When the reaction O-H* + Ru(EtCp)2 → O-Ru(EtCp)* + EtCpH (Ru(EtCp)2 = bis(ethylcyclopentadienyl)ruthenium) at a full inhibitor layer of CF3COOH (bound by CF3COOH + OH* → C2O2F3* + H2O; 3.4 per nm²), less one molecule per cell, on amorphous SiO₂ with 4.1×10¹⁴ OH/cm² (cell footprint 1.45 nm², gas pressure set to 10 Pa) is calculated with transition-state theory on r²SCAN+rVV10 (remark: not checked against measurements; an unconfirmed saddle; one patch of a glass that a learned potential made; the separated products may be too high; the slab has a lower form; with estimated vibrations), the lg(r_net / s⁻¹) per site, competing pathways excluded, T = 150 °C is -24.2, the lg(r_net / s⁻¹) per site, competing pathways excluded, T = 250 °C is -20.2 and the lg(r_net / s⁻¹) per site, competing pathways excluded, T = 350 °C is -17.5.